Calculated properties

| crystal | space group | system | theory | remark | surface energy [J/m²] |
|---|---|---|---|---|---|
| niobium monophosphide(110) surface | No. 109 | 5.8 Å film | MACE-MPA-0 (machine-learned potential) | - | 1.88 |
| BaZrGe2 | Pmn21 | (100) surface, 3.9 Å film | DFT (LDA) | - | 0.94 |
| PtCu4 | Immm | (001) surface, 19.7 Å film | DFT (r2SCAN) | doubtful: it includes the strain energy of another functional's geometry | 1.91 |
| ditantalum pentoxide(110) surface | No. 65 | 11.0 Å film | DFT-PBEsol | doubtful: it includes the strain energy of another functional's geometry | 0.67 |